Computed values

formula & symmetry & method & remark & net magnetic moment μ [μ_B/atom] \\
\hline
Li2GeVO5 & P4/nmm & r2SCAN+U & the magnetic order is undecided & 0.0 \\
La$_{4}$Pt$_{3}$Te & P6$_{3}$/mmc & r²SCAN & - & 0.0 \\
MgAl2SiN4 & I-42m & r²SCAN & - & 0.0 \\
Ca$_{8}$Ti$_{8}$Te$_{7}$SO$_{48}$ & P312 & r2SCANh & - & 0.0 \\
MnSn$_{8}$Ge$_{7}$F$_{48}$ & Fmmm & r2SCAN0 & the magnetic order is undecided & 0.0 \\
La$_{2}$Ru$_{3}$Ge$_{5}$ & Ibam & r²SCAN & - & 0.0 \\
SrPb$_{3}$S$_{4}$ & R$\bar{3}$m & HSE06+D3 & - & 0.0 \\
Zr$_{10}$In$_{3}$Sn$_{3}$ & P$\bar{6}$2m & r2SCAN+rVV10 & - & 0.0 \\